Calculated properties

- bare β-Ga2O3(010), surface O atom (bonded to Ga, and to Ta of the adsorbate; level with the adsorbate-free surface's top heavy atom) beside reacted TaCl5 (split into Cl4Ta (on Ga and O) and Cl (on Ga)), coverage 0.73 per nm²: r2SCAN+rVV10 (remark: the surface is metastable, as it has a lower form; other products may be lower) d(O–Ga) 1.87 angstrom, substrate–adsorbate bond distance d(O–Ta) 1.85 angstrom